Computed values

compound & symmetry & case & method & remark & result \\
\hline
α-aluminium oxide & R-3c, No. 167 & beryllium substituting for aluminum, off-centre Be configuration, q = -1, n_def = 1 × 10^20 cm^-3, phonon–electron scattering omitted & HSE06 (partly with r2SCAN force constants) + T-matrix and Boltzmann transport & the same calculation in r2SCAN missed its lab check on dopants that give free carriers; the defect's scattering is probably a little low & κ_lat perpendicular to c at room temperature 32.7 W/(m K); κL ∥ c at room temperature 32.8 W/(m K) \\
alpha-Ga2O3 & R-3c & interstitial Fe, charge +2, 4 unpaired electrons, no free-carrier scattering, 1e20 defects/cm³ & HSE06 (partly with r2SCAN force constants) + T-matrix and Boltzmann transport & the same calculation in r2SCAN missed its lab check on dopants that give free carriers; the defect's scattering is probably a little low; leaves out scattering by the defect's spin or reorientation & κ_lat perpendicular to c at room temperature 11.0 W/(m K); κL ∥ c at room temperature 12.4 W/(m K) \\
β-silicon nitride & - & phosphorus substituting for nitrogen, 6h N site, charge +1, 1 unpaired electron, no free-carrier scattering, averaged over directions & HSE06 (partly with r2SCAN force constants) + T-matrix and Boltzmann transport & the same calculation in r2SCAN missed its lab check on dopants that give free carriers; the defect's scattering is probably a little low; leaves out scattering by the defect's spin or reorientation; rough, as it's largely extrapolated to long waves; this method makes the pure crystal's conductivity far too high & κ_lat(300 K) at a defect concentration of 1×10²¹ cm⁻³ 25.8 W/(m K) \\
aluminum antimonide & - & beryllium substituting for aluminum, 1×10²⁰ cm⁻³ of defects in the -1 charge state, neglecting phonon-carrier scattering & HSE06 (partly with r2SCAN force constants) + T-matrix and Boltzmann transport & the same calculation in r2SCAN missed its lab check on dopants that give free carriers; the defect's scattering is probably a little low & κ_lat at room temperature with the defect modeled as a pure force-constant perturbation 54.9 W/(m K) \\